* C vacancy with added 4 H near the interface of SiO2 on the polar faces of 4H-SiC, 3.8 Å inside 4H-SiC from interface 1, SiO2/4H-SiC on the (0001) Si face: r2SCAN (remark: one site in one model; the same calculation in HSE06 missed its lab check) trap energy ET − EV for the +2/0 transition, with EV of 4H-SiC 0.17 eV